First-principles data

Formula	System	Functional	Remark	Result
a-In-Sn-Zn-O with an In:Sn:Zn atomic ratio of 4:1:1	-	DFT (r2SCAN)	a learned potential made the glass	average bonded In-O interatomic distance 2.189 Å; average bonded Sn-O interatomic distance 2.076 Å; average bonded Zn-O interatomic distance 2.045 Å
solid In2(C5H9O2)2(C4H9)4 (C5H9O2 has SMILES [O-]CC1CCCO1, C4H9 has SMILES [CH2-]C(C)C)	molecular crystal (hypothetical), prototype: Al analogue, space group: P1̄, f.u. per primitive cell: 1	rev-vdW-DF2	-	mean r(In–O) 2.349 Å; mean r(In–C) 2.185 Å; shortest intermolecular H···H distance 2.12 Å; nearest C–H distance between neighboring molecules 2.92 Å; nearest O–H distance between neighboring molecules 2.80 Å